Simulation summary

Calculations on InY2B2 (11-20) (P-6m2, hexagonal) with r²SCAN yield a work function of 2.78 eV.
With r²SCAN, we obtain for MoNbN (P4/nmm, tetragonal) a bulk elastic modulus of 304 GPa.
Calculations on BiLaO4 (Cmc2_1, orthorhombic) (bands: hse06, direction: fastest, kelvin: 300, field: 300, length: 50) with ensemble Monte Carlo (on r2SCAN's valleys corrected by HSE06) (remark: with imaginary phonons left out) yield an electron vd,max of 1.42 10⁷ cm/s, an E-field to attain 90% of max. electron velocity of 350 kV/cm, an electron drift velocity at 300 kV/cm of 1.21 10⁷ cm/s, an average electron energy at 300 kV/cm of 0.098 eV, an average electron velocity over the first 50 nm at 300 kV/cm of 1.18 10⁷ cm/s and an electron drift mobility in the field direction from Monte Carlo simulation of 93 cm²/Vs.
With Meep, on r2SCAN+rVV10 with the gap of HSE06, we obtain for LuHfIrPtSb2 (R3m) (gap: HSE06, wavelength: 273, period: 100, width: 30, height: 150) a wire-grid PER at 273 nm of 42.8 dB and a wire-grid polarizer transmittance at 273 nm of 46 %.
Calculations on Ba4Mo6O19 (I23) with r²SCAN yield an enthalpy of formation of -2.51 eV per atom.
With Ziman's formula (on r2SCAN's electron-phonon coupling, with PBEsol's spin-orbit correction), we obtain for ordered Hf0.75Zr0.25C (R-3m, rhombohedral) a phonon-limited TCR at room temperature of 0.508 % per K.
Calculations on Sr2HgAs2 (Cmc21) (temperature: 300, mass of: Hg, mass: 112.4) with Boltzmann equation in r2SCAN+rVV10, with Hg's mass set to 112.4 yield an average lattice thermal conductivity at room temperature (BTE, r2SCAN) with the atomic mass of one element changed of 1.38 W/(m·K), a r2SCAN Boltzmann-transport lattice thermal conductivity κl along the best-conducting direction at room temperature after mass substitution on one element of 1.84 W/(m·K), a lowest directional κL at room temperature (r2SCAN, phonon BTE, mass of one element altered) of 1.00 W/(m·K), a r2SCAN-BTE phonon thermal conductivity anisotropy factor (highest/lowest direction) at room temperature after changing the atomic mass of one element of 1.84, a direction-averaged κL at room temperature without isotope scattering (r2SCAN phonon BTE, modified atomic mass for one element) of 1.38 W/(m·K) and a mean fractional linewidth ⟨Γ/ω⟩ at room temperature from the phonon BTE (r2SCAN, one element assigned a different mass) of 2.76 %.
With a thermal average over PBEsol's bands (fitted to HSE06's, with spin-orbit coupling), we obtain for ordered Cd0.5Zn0.5SiAsP (P1, triclinic) (carriers: holes) a hole conductivity effective mass (HSE06 bands) of 0.423 m_0.
Calculations on InIr3B (Pm-3m, cubic) with r²SCAN yield a V/N of 14.2 A^3/atom.
With HSE06, we obtain for ZnB2S4 (I-4, tetragonal) a calculated smallest valence-to-conduction band separation at the same k-point of 3.71 eV.
With r2SCAN, Reuss's bound at 300 K, we obtain for CrZrV2O6 (Ibca) a Reuss bulk modulus KR at room temperature (r2SCAN) of 183.9 GPa.
Calculations on Ti2Ta2N5 (C2/m) with r2SCAN, from the optical spectrum yield a plasma frequency of the conduction electrons of 4.95 eV.